Calculated properties

HSE predicts that the nitrogen self-interstitial in beta-Si3N4 (net magnetization 1 μB (q = 0), 0 μB (q = -1), metastable geometry for q = -1) has a configuration-coordinate difference ΔQ between the q = 0 and q = -1 equilibrium geometries of 1.10 amu^½ Å and a largest atomic displacement between the 0 and -1 charge states of 0.14 Å.

HISS predicts that a vacant oxygen site in α-quartz SiO2 (net magnetization 1 μB (q = +1), 0 μB (q = 0), metastable geometry for q = +1) (remark: one charge is never the lowest (negative U)) has a configuration-coordinate difference ΔQ between the q = +1 and q = 0 equilibrium geometries of 2.82 amu^½ Å and a largest atomic displacement between the +1 and 0 charge states of 0.30 Å.

HSE predicts that B on Si's site next to a vacancy of C in 4H-SiC (P63mc) (on the hexagonal site of C and the quasi-cubic site of Si, net spin 0 μB at charge +1 and 1 μB at charge 0, in a metastable form at charge +1) has a configuration-coordinate difference ΔQ between the q = +1 and q = 0 equilibrium geometries of 1.49 amu^½ Å and a largest atomic displacement between the +1 and 0 charge states of 0.16 Å.

HSE gives a vacant germanium site in zinc-blende SiGe (F-43m) (alloy with ordered site occupancy, spin-only moment 2 μ_B at charge state -2, 1 μ_B at charge state -3) (remark: the same atoms are lower as another defect; the spin is unsure; it has rearranged away from the named sites) a configuration-coordinate difference ΔQ between the q = -2 and q = -3 equilibrium geometries of 11.61 amu^½ Å and a largest atomic displacement between the -2 and -3 charge states of 1.75 Å.

r²SCAN gives As on Hf's site in monoclinic HfO2 (P21/c) (net spin 1 μB at charge -4 and 0 μB at charge -5) (remark: it has rearranged away from the named sites; one charge is never the lowest (negative U)) a configuration-coordinate difference ΔQ between the q = -4 and q = -5 equilibrium geometries of 3.21 amu^½ Å and a largest atomic displacement between the -4 and -5 charge states of 0.18 Å.

HSE gives the nitrogen-antimony pair (N_i–Sb_Si) in Si (net magnetization 1 μB (q = +1), 0 μB (q = 0)) a configuration-coordinate difference ΔQ between the q = +1 and q = 0 equilibrium geometries of 4.99 amu^½ Å and a largest atomic displacement between the +1 and 0 charge states of 0.32 Å.

DD-r2SCAN gives Te on O's site in monoclinic ZrO2 (P21/c) (on the O site with 4 Zr neighbours at a mean 2.21 Å, net spin 1 μB at charge +5 and 0 μB at charge +4, in a metastable form at charge +4) (remark: it has rearranged away from the named sites; one charge is never the lowest (negative U); an unsure charge correction) a configuration-coordinate difference ΔQ between the q = +5 and q = +4 equilibrium geometries of 3.09 amu^½ Å and a largest atomic displacement between the +5 and +4 charge states of 0.34 Å.

HSE gives near-interface N vacancy in SiO2/GaN(1-100) (3.4-Å depth into GaN relative to interface 2, bonded to 4 Ga atoms) (remark: one site in one model; this method missed its lab check; includes rebonding) a configuration-coordinate difference ΔQ between the +3 and +1 charge states of 8.8 amu^½ Å.